Simulation summary

orthorhombic PdIrLa in Imma / HSE12s / near-Fermi-level density of states (DOS, window half-width ≈ 0.4 eV) 0.513 states/eV per atom
rhombohedral GaCo$_{3}$Sc$_{2}$ in R$\bar{3}$m / PBEsol+U / near-Fermi-level density of states (DOS, window half-width ≈ 0.4 eV) 1.261 states/eV per atom